{"formula": "Hf(BH₄)₄ (solid)", "case": "hypothetical molecular solid isotypic with the zirconium analogue, P-43m, Z(primitive) = 1", "xc": "rev-vdW-DF2", "remark": "the crystal has an imaginary mode", "d_avg(Hf–B) [angstrom]": 2.285, "shortest intermolecular H···H distance [angstrom]": 2.48, "shortest intermolecular B···H distance [angstrom]": 3.28, "shortest intermolecular B···B distance [angstrom]": 4.10}
{"formula": "Co2Al5", "sg": "P63/mmc", "xc": "RPBE//rev-vdW-DF2", "remark": "not checked against measurements", "Gibbs free energy of formation at 200 °C (harmonic approximation) [eV per atom]": -0.408, "Gibbs free energy of formation at 300 °C (harmonic approximation) [eV per atom]": -0.403, "Gibbs free energy of formation at 400 °C (harmonic approximation) [eV per atom]": -0.398}
{"formula": "amorphous Al2O3 with 7.2 OH per nm²", "case": "surface Al atom (bonded to 4 O; 3.1 Å below the adsorbate-free surface's top heavy atom) beside reacted Mo(NMe2)4 (turned into C8H25MoN4 (with H from the slab, on O)), coverage 0.90 per nm²", "xc": "r2SCAN on r2SCAN+rVV10 geometries", "remark": "one small patch, and a learned potential made the glass; the surface is metastable, as it has a lower form; other products may be lower", "ground-state q_Bader(Al) [e]": 2.48, "Bader charge of Al with the core hole (hole charge included) [e]": 2.93}
{"formula": "AlN(10-10) with all outermost Al and N atoms singly capped by F and H respectively", "case": "etch step *Al + *NH + HCl(g) + H2O(g) → *Al-Cl + *NH-H + H2O(g) (HCl splitting its H-Cl bond over Al and NH, with H2O as the proton's relay), simulation box with 0.93 nm² in-plane area", "xc": "RPBE//r2SCAN+rVV10", "remark": "not checked against measurements", "coadsorption energy E_coads of both reactant molecules (negative = bound) [eV]": -0.20, "ΔE (separated reactants → separated products) [eV]": 2.31, "reaction energy from separated reactants to adsorbed products [eV]": 2.13}
{"formula": "gas-phase reaction In(OiPr)3 → In(OH)(OiPr)2 + propene", "xc": "transition-state theory on r2SCAN-D4//PBE0-D3(BJ)", "remark": "not checked against measurements", "log10 of the first-order rate coefficient at the high-pressure limit, in s⁻¹, at 200 °C": -11.0, "log10 of the first-order rate coefficient at the high-pressure limit, in s⁻¹, at 300 °C": -6.5, "log10 of the first-order rate coefficient at the high-pressure limit, in s⁻¹, at 400 °C": -3.3}
{"formula": "Ta5As4", "sg": "I4/m", "case": "r2SCAN structure", "xc": "LAK", "ballistic conductance per unit area across the (001) plane [×10¹⁵ S/m²]": 0.324, "ballistic conductance per unit area across the (100) plane [×10¹⁵ S/m²]": 0.196, "ballistic conductance per unit area across the (110) plane [×10¹⁵ S/m²]": 0.194, "ballistic conductance per unit area across the (101) plane [×10¹⁵ S/m²]": 0.313, "ballistic conductance per unit area across the (111) plane [×10¹⁵ S/m²]": 0.303}
{"formula": "outward diffusion of H at the Ru(0001) surface", "case": "the most weakly bound atom of an adsorbed layer of 10.5 H atoms/nm² (6 per cell), with the others left on the surface, from its most stable site up to 2.15 Å deep to that on the surface", "xc": "r2SCAN+rVV10 on rescaled rev-vdW-DF2 geometries", "remark": "not checked against measurements; the saddle leads to a state with another adatom moved", "effective barrier for the overall process, ZPE not included [eV]": 0.06}
{"formula": "Mg-for-B substitution in a suspended h-BN monolayer", "xc": "hybrid DFT (HSE06)", "remark": "the conduction band edge is a weakly bound state; a charge is only barely stable; such values missed their lab check", "(+/0) donor level below the conduction band [eV]": 5.67}